formula  symmetry  system  experimental value  theory  result
K4SnO4 (potassium orthostannate)  P-1  (01-1) surface plane  -  r2SCAN  γ_surf 0.38 J/m2
BiScO3 (bismuth scandium oxide)  R3c  -  -  HSE06  calculated electronic band gap 4.24 eV
TcC (technetium monocarbide)  I41md  -  -  r2SCAN  net magnetization 0.00 μB per atom
KGeAs  P63mc  -  -  r²SCAN+rVV10  mean atomic volume 26.8 Å3/atom
ZnLi2GeS4  I-4  -  ZnLi2GeS4 (β, monoclinic, Pc): band gap = 3.49 eV  HSE06  calculated smallest valence-to-conduction band separation at the same k-point 4.00 eV; calculated E_g^SOC 3.89 eV
MgNa2H4  I4/mmm  -  -  HSE06  ΔE_f -0.23 eV/atom
CaNaSi4  R-3m  -  -  r2SCAN  bulk modulus B 52 GPa
ThCr2Si2-type Co2LaSi2  -  -  -  r2SCAN  bulk modulus B 110 GPa
Ag2LiSbSeS3  Pc  -  -  r2SCAN  ΔE_f -0.44 eV/atom
Cu3H2  R-3c  -  -  anisotropic Eliashberg theory in PBEsol  T_c obtained by solving the anisotropic Eliashberg equations 17.4 K
LiTlS2  I-42d  -  -  r²SCAN+rVV10  net magnetization 0.00 μB per atom
CuAu-type CGSe  -  -  CuGaSe2 (chalcopyrite, I-42d): bulk modulus = 71 GPa  r2SCAN  bulk modulus B 70 GPa